zinc-blende ZnSe, point defect N_Se, charge state -1, free-carrier scattering neglected, defect concentration 1 × 10²⁰ cm⁻³ by r²SCAN + T-matrix and Boltzmann transport (remark: this method missed its lab check on dopants that give free carriers) -> average phonon-defect scattering rate at 0.5 THz due to the mass difference only 0.017 ns⁻¹, average phonon-defect scattering rate at 1 THz due to the mass difference only 0.29 ns⁻¹, average phonon-defect scattering rate at 1.5 THz due to the mass difference only 1.7 ns⁻¹, average phonon-defect scattering rate at 2 THz due to the mass difference only 7.5 ns⁻¹, average phonon-defect scattering rate at 3 THz due to the mass difference only 25 ns⁻¹
α-gallium oxide in R-3c, point defect C_O, defect charge -1, spin moment 1 μB, 1×10²⁰ defects per cm³, phonon-electron scattering not included by PBEsol (partly with r²SCAN force constants) + T-matrix and Boltzmann transport (remark: the same calculation in r2SCAN missed its lab check on dopants that give free carriers; leaves out scattering by the defect's spin or reorientation; the change in the bonds probably reaches beyond the atoms calculated) -> average phonon-defect scattering rate at 1.5 THz due to the mass difference only 0.00078 ns⁻¹, average phonon-defect scattering rate at 2 THz due to the mass difference only 0.0023 ns⁻¹, average phonon-defect scattering rate at 3 THz due to the mass difference only 0.010 ns⁻¹, average phonon-defect scattering rate at 4 THz due to the mass difference only 0.020 ns⁻¹, average phonon-defect scattering rate at 6 THz due to the mass difference only 0.016 ns⁻¹, average phonon-defect scattering rate at 8 THz due to the mass difference only 0.70 ns⁻¹
c-boron nitride, point defect Zr_B, 1 × 10²⁰ cm⁻³ neutral defects, each with 1 unpaired spin by HSE06 (partly with r²SCAN force constants) + T-matrix and Boltzmann transport (remark: the same calculation in r2SCAN missed its lab check; leaves out scattering by the defect's spin or reorientation; from a small supercell, whose images affect the defect strongly; the force constants are rough) -> average phonon-defect scattering rate at 3 THz due to the mass difference only 1.2 ns⁻¹, average phonon-defect scattering rate at 4 THz due to the mass difference only 5.2 ns⁻¹, average phonon-defect scattering rate at 6 THz due to the mass difference only 96 ns⁻¹, average phonon-defect scattering rate at 8 THz due to the mass difference only 620 ns⁻¹, average phonon-defect scattering rate at 12 THz due to the mass difference only 86 ns⁻¹, average phonon-defect scattering rate at 16 THz due to the mass difference only 62 ns⁻¹
wurtzite gallium nitride in P63mc, point defect Na_Ga, charge state +1, 3 unpaired electrons, free-carrier scattering neglected, defect concentration 1 × 10²⁰ cm⁻³ by HSE06 (partly with r²SCAN force constants) + T-matrix and Boltzmann transport (remark: the same calculation in r2SCAN missed its lab check on dopants that give free carriers; leaves out scattering by the defect's spin or reorientation; the change in the bonds probably reaches beyond the atoms calculated; from a small supercell, whose images affect the defect strongly) -> average phonon-defect scattering rate at 1 THz due to the mass difference only 0.019 ns⁻¹, average phonon-defect scattering rate at 1.5 THz due to the mass difference only 0.093 ns⁻¹, average phonon-defect scattering rate at 2 THz due to the mass difference only 0.29 ns⁻¹, average phonon-defect scattering rate at 3 THz due to the mass difference only 1.4 ns⁻¹, average phonon-defect scattering rate at 4 THz due to the mass difference only 4.7 ns⁻¹, average phonon-defect scattering rate at 6 THz due to the mass difference only 36 ns⁻¹
m-hafnium oxide, point defect Se_O, threefold-coordinated O site, neutral charge state, Se relaxed off-site, defect concentration 1 × 10²⁰ cm⁻³ by PBEsol (partly with r²SCAN force constants) + T-matrix and Boltzmann transport (remark: the same calculation in r2SCAN missed its lab check; the host's anharmonic force constants fit less well than usual) -> average phonon-defect scattering rate at 1.5 THz due to the mass difference only 0.22 ns⁻¹, average phonon-defect scattering rate at 2 THz due to the mass difference only 1.0 ns⁻¹, average phonon-defect scattering rate at 3 THz due to the mass difference only 21 ns⁻¹, average phonon-defect scattering rate at 4 THz due to the mass difference only 12 ns⁻¹, average phonon-defect scattering rate at 6 THz due to the mass difference only 27 ns⁻¹, average phonon-defect scattering rate at 8 THz due to the mass difference only 46 ns⁻¹